Computed values

DFT-r2SCAN run on Sr2LaZn2 in P4/mbm, tetragonal finished: elastic constant C11 = 46.1 GPa, elastic constant C12 = 26.0 GPa, elastic constant C13 = 16.6 GPa, elastic constant C33 = 51.1 GPa, elastic constant C44 = 22.1 GPa, elastic constant C66 = 15.1 GPa
r2SCAN shifted to the HSE06 gap run on La2AmO5 in C2/c, monoclinic finished: refractive index (589 nm, 36° from c) = 2.07, refractive index at 589 nm for light polarized along b = 2.10, real part of the refractive index at 589 nm with the electric field 16° off the a axis = 2.14
r2SCAN shifted to the HSE06 gap with spin–orbit coupling run on Fr2LiBiI6 in Fm-3m, cubic finished: zero-frequency electronic refractive index = 2.27, high-frequency dielectric constant = 5.15, refractive index at 589 nm = 2.68, E_onset (direct absorption, α = 1/μm) = 2.12 eV, calculated onset–gap separation (E_onset − E_gap) = 0.12 eV, E_onset (direct absorption, α = 10/μm) = 2.47 eV
DFT-r2SCAN run on Rh3Ga4 in R-3m, rhombohedral finished: absorptive part of the interband relative permittivity at 0.5 eV = 45, absorptive part of the interband relative permittivity at 0.75 eV = 31, absorptive part of the interband relative permittivity at 1 eV = 19, absorptive part of the interband relative permittivity at 1.25 eV = 13, absorptive part of the interband relative permittivity at 1.5 eV = 19, absorptive part of the interband relative permittivity at 2 eV = 19
DFT-r2SCAN run on Ba2Pt5Ga4 in Fmmm, orthorhombic finished: principal EFG component V_zz at the Ba site = -8.22 ×10²¹ V/m², EFG asymmetry parameter η at the Ba site = 0.56, Ba NQCC (absolute value) = 46.9 MHz, highest ν_NQR(Ba) = 24.6 MHz, principal EFG component V_zz at the Ga site = -8.42 ×10²¹ V/m², EFG asymmetry parameter η at the Ga site = 0.43
DFT-r2SCAN run on TiPd2Zn in I4/mmm, tetragonal finished: reflectance at 450 nm = 46 %, reflectance at 550 nm = 53 %, reflectance at 633 nm = 54 %, reflectance at 650 nm = 55 %
DFT-r2SCAN run on YMn3Ge2 in C2/m finished: principal EFG component V_zz at the Y site = -1.73 ×10²¹ V/m², EFG asymmetry parameter η at the Y site = 0.87
DFT-r2SCAN run on TmVO3 in Pnma finished: mean V spin magnetic moment including the spin polarization it induces = 1.9 μB